Crystal, Symmetry, Method, Bulk modulus B [GPa]
ZrSnGe2O8, C222, rigid-ion Morse (force field), 208
In2ScN3, No. 36, PBE, 128
Ta2TiVSe8, C2/m, PET-OMat-S (machine-learned potential), 59
Al2InGaO6, No. 146, MACE-MPA-0+D3(BJ) (machine-learned potential), 201